Computed values

At the r2SCAN level, Na₅LiS₆ (Amm2) shows a mean electron mass of 0.35 electron masses. According to PBE, RbO₃Cl (R3m) (under uniaxial strain of +1.6% in the [11̄00] direction, other dimensions fixed) (remark: without LO-TO splitting) has a top optical phonon of 877 cm⁻¹.